[ωB97M-V/C-PCM//B3LYP-D4] Ge-Si bond oxidation in an aqueous medium with H2O2 as the oxidizing agent (SiGe represented by a GeH(GeH3)(SiH3)-SiH3 cluster), 3 further explicit waters, etchant at 1 mol/L, a second alternative to the lowest path found, one-step oxidation (remark: this method missed its lab check; ωB97M-V's barriers for Ge and SiGe are far above those from measured etch rates): Gibbs energy barrier at 25 °C (largest rise from the reactants or any minimum reached first) = 143.9 kJ/mol
[HSE06 hybrid DFT] 2H-aluminum nitride, Ge replacing Al neighboring Sc replacing Al, charge 0, spin 1/2, about C1 symmetry, nucleus: Sc with 4 N at 2.05 to 2.10 Å, part of the defect, 2.86 Å from the atom with the most spin (remark: this charge is never the stable one): net spin on the atom (in its Voronoi cell) = 0.203 electrons, net s spin on the atom (in its PAW sphere) = 0.005 electrons, net p spin on the atom (in its PAW sphere) = 0.020 electrons, net d spin on the atom (in its PAW sphere) = 0.126 electrons
[RPBE//rev-vdW-DF2] the reaction Ir(cyclo[CCH2CH2CHCHCH2CH2CH])(Cp)* → Ir(Cp)* + cyclo[CCH2CH2CHCHCH2CH2CH]* on Ir(211) (remark: the barrier may be far too high, as the path may not begin at the reactant's lowest pose): activation barrier from the adsorbed reactant = 0.99 eV
[r²SCAN ΔSCF on r²SCAN+rVV10 geometries] clean (001)-oriented C54 TiSi2 surface, Ge atom (bonded to 2 Si of the surface) of reacted GeCl4 (split into Ge (on Si) and 4 × Cl (on Ti)), coverage 0.64 × 10¹⁴ cm⁻² (remark: not checked against measurements; the thin slab distorts; the surface is metastable, as it has a lower form; a 3p hole stands in for the 3d one; other products may be lower): core-level Ge 3d5/2 binding-energy shift (relative to Ge bonded to 4 Cl in gaseous GeCl4, after adding the adsorbate-free surface's work function) = -6.68 eV, initial-state part of the Ge 3d5/2 shift (relative to Ge bonded to 4 Cl in gaseous GeCl4, after adding the adsorbate-free surface's work function) = -3.68 eV, final-state (screening) part of the Ge 3d5/2 shift (relative to Ge bonded to 4 Cl in gaseous GeCl4, after adding the adsorbate-free surface's work function) = -3.00 eV
[optB86b-vdW on r²SCAN geometries] zirconium carbide [Fm-3m], K in solid solution, rich limits from the elemental reference phases or the onset of spontaneous vacancy formation, neglecting secondary compound phases (remark: the same calculation in r2SCAN missed its lab check; this route is in doubt): equilibrium activation energy of diffusion by Zr vacancies, from its most stable site (Zr-rich) = 8.04 eV, equilibrium activation energy of diffusion by Zr vacancies, from its most stable site (C-rich) = 6.85 eV
[B2GP-PLYP-D3(BJ)//ωB97X-D3(BJ)] gaseous Zr(vinyl)(NMe2)3, name: tris(dimethylamido)(vinyl)zirconium (remark: not checked against measurements): vertical ionization energy = 7.86 eV, adiabatic ionization energy (the cation is rearranged) = 6.95 eV
[DFT (PBEsol)] adsorbed silver cluster of 6 atoms on clean RuO2(110), most stable isomer lying flat on the surface (remark: the slab's magnetism may be an artefact): shortest Ag-Ag distance within the cluster = 2.57 Å, shortest distance to a surface O atom = 2.17 Å, net Bader charge on the cluster = 1.47 e, net Hirshfeld spin moment on the cluster = 0.0 μB, adhesion energy against the free cluster frozen in this shape (positive if bound) = 6.31 eV
[r2SCAN meta-GGA] amorphous In-Ga-Zn-O (In:Ga:Zn = 1:2:1), Ga atom (with a share of the trapped electrons; neighbours O at 1.90, 1.92 and 1.93 Å; nearest metal Zn at 2.49 Å; 1.69 Å from the defect) at an O vacancy (charge 0; the missing O was bonded to 2 Ga and 1 Zn; nearest metals Zn at 1.6 Å, Ga at 1.7 Å, Ga at 2.3 Å, Ga at 2.8 Å and Zn at 3.7 Å) (remark: not checked against measurements; a learned potential made the glass; with the core hole its sign may differ): initial-state Ga 1s binding-energy shift (relative to its element's mean in the defect-free film) = -0.21 eV, initial-state Ga 1s binding-energy shift (relative to the same atom without the defect) = -0.24 eV